Simulation summary

Ca$_{3}$Ag$_{11}$ in Immm, no. 71 by DFT (r2SCAN) → imaginary part of the interband dielectric function at 3 eV 2.5, imaginary part of the interband dielectric function at 5 eV 4.0
Y$_{4}$AuS$_{2}$ in Cmcm, no. 63 by DFT (r2SCAN) → imaginary part of the interband dielectric function at 0.5 eV 51, imaginary part of the interband dielectric function at 0.75 eV 30, imaginary part of the interband dielectric function at 1 eV 25, imaginary part of the interband dielectric function at 1.25 eV 20, imaginary part of the interband dielectric function at 1.5 eV 14, imaginary part of the interband dielectric function at 2 eV 7.5
La$_{3}$Pd$_{2}$Au$_{4}$ in C2/m, no. 12 by DFT (r2SCAN) → imaginary part of the interband dielectric function at 0.5 eV 57, imaginary part of the interband dielectric function at 0.75 eV 35, imaginary part of the interband dielectric function at 1 eV 26, imaginary part of the interband dielectric function at 1.25 eV 21, imaginary part of the interband dielectric function at 1.5 eV 15, imaginary part of the interband dielectric function at 2 eV 7.5
BaMg$_{9}$Pt$_{2}$ in I4$_{1}$/amd, no. 141 by DFT (r2SCAN) → imaginary part of the interband dielectric function at 3 eV 8.0, imaginary part of the interband dielectric function at 5 eV 3.0
BaPd$_{9}$Ge$_{2}$ in I4$_{1}$/amd, no. 141 by DFT (r2SCAN) → imaginary part of the interband dielectric function at 0.5 eV 79, imaginary part of the interband dielectric function at 0.75 eV 53, imaginary part of the interband dielectric function at 1 eV 36, imaginary part of the interband dielectric function at 1.25 eV 27, imaginary part of the interband dielectric function at 1.5 eV 31, imaginary part of the interband dielectric function at 2 eV 22
Ni2CoTe2 in Ibam by DFT (r2SCAN) → imaginary part of the interband dielectric function at 0.5 eV 60, imaginary part of the interband dielectric function at 0.75 eV 51, imaginary part of the interband dielectric function at 1 eV 42, imaginary part of the interband dielectric function at 1.25 eV 31, imaginary part of the interband dielectric function at 1.5 eV 28, imaginary part of the interband dielectric function at 2 eV 20
In$_{2}$GaSe$_{4}$ in I$\bar{4}$2m, no. 121 by r2SCAN+rVV10 → imaginary part of the interband dielectric function at 0.5 eV 1.1, imaginary part of the interband dielectric function at 0.75 eV 0.76, imaginary part of the interband dielectric function at 1 eV 0.73, imaginary part of the interband dielectric function at 1.25 eV 0.92, imaginary part of the interband dielectric function at 1.5 eV 1.6, imaginary part of the interband dielectric function at 2 eV 0.91
Y$_{2}$RhBi in P2$_{1}$/m, no. 11 by r2SCAN+rVV10 → imaginary part of the interband dielectric function at 3 eV 13, imaginary part of the interband dielectric function at 5 eV 9.4
YPd$_{7}$Si$_{2}$ in I4/mmm, no. 139 by DFT (r2SCAN) → imaginary part of the interband dielectric function at 3 eV 14, imaginary part of the interband dielectric function at 5 eV 7.9
YZrSn in P4/nmm, no. 129 by DFT (r2SCAN) → imaginary part of the interband dielectric function at 3 eV 10, imaginary part of the interband dielectric function at 5 eV 9.9
Sr2Pt4AuSn3 in P-4m2 by DFT (r2SCAN) → imaginary part of the interband dielectric function at 3 eV 7.7, imaginary part of the interband dielectric function at 5 eV 5.6
ZnAl in Cm, no. 8 by DFT (r2SCAN) → imaginary part of the interband dielectric function at 0.5 eV 124, imaginary part of the interband dielectric function at 0.75 eV 42, imaginary part of the interband dielectric function at 1 eV 20, imaginary part of the interband dielectric function at 1.25 eV 12, imaginary part of the interband dielectric function at 1.5 eV 11, imaginary part of the interband dielectric function at 2 eV 30